r2SCAN+rVV10 predicts that tetrakis(dimethylamido)molybdenum adsorbed on clean C54-TiSi2(001) surface (1.57 nm² cell) (remark: the slab has a lower form) has a shortest distance from the molecule's Mo to the surface's Si of 2.52 Å, a shortest distance from the molecule's N to the surface's Ti of 2.12 Å, a shortest distance from the molecule's C to the surface's Ti of 2.65 Å, a percentage elongation of the most stretched Mo-N bond of the adsorbate of 18 % and a net Bader charge of the adsorbed molecule of -0.88 e.